crystal; case; functional; remark; result
amorphous In-Ga-Zn-O (In:Ga:Zn = 2:2:1); Ga atom (bonded to 5 O at 1.85 to 2.22 Å), pristine, quenched model 5; LAK on r2SCAN geometries; "such values missed their lab check; a learned potential made the glass"; quadrupole coupling C_Q of ⁷¹Ga -12.0 MHz
β-Si₃N₄(0001) with 6.0 OH/nm² and 6.0 NH/nm²; "reaction O-H* + Ru(EtCp)2 → O-Ru(EtCp)* + EtCpH (Ru(EtCp)2 = bis(ethylcyclopentadienyl)ruthenium) at a full inhibitor layer of (dimethylamino)trimethylsilane (bound by SiMe3(NMe2) + H* → SiC3H9* + C2H7N; 2.0 per nm²), less one molecule per cell,, 1.50 nm² surface unit cell, gas-phase pressure of 10 Pa"; transition-state theory on optB88-vdW//r2SCAN+rVV10; "not checked against measurements; the slab has a lower form; with estimated vibrations"; "Arrhenius activation energy of desorption of the gaseous product (250 °C) 1.56 eV; log10 of the rate constant of desorption of the gaseous product in s⁻¹ (250 °C) 4.7"